Calculated properties

crystal & case & method & remark & result \\
\hline
α-cristobalite-type SiO2(101) with 4.9 CH3/nm² attached to surface silicon atoms & surface C atom (bonded to 3 H, and to N of the adsorbate; 1.9 Å above the adsorbate-free surface's top heavy atom) beside reacted N2O (turned into CH3N2O (with CH3 from the slab, on Si)), adsorbed at an areal density of 0.61/nm² & PBEsol ΔSCF on r2SCAN+rVV10 geometries & its lab check passed, but had no case like this; other products may be lower & core-level C 1s binding energy (from the vacuum level of the adsorbate-free surface, calibrated to one measured line) 291.18 eV \\
(0001) face of ruthenium with 25% of its hcp hollows filled by oxygen in a 2×2 superstructure & C atom (bonded to 3 H and Si; C-Si 1.86 Å; one of 2 alike) of intact adsorbed SiMe3(NMe2), adsorbed at an areal density of 0.99/nm² & r2SCAN ΔSCF on r2SCAN+rVV10 geometries & its lab check passed, but had no case like this; the hole is probably overscreened in this small cell & core-level C 1s binding energy (from the Fermi level, calibrated to one measured line) 284.31 eV \\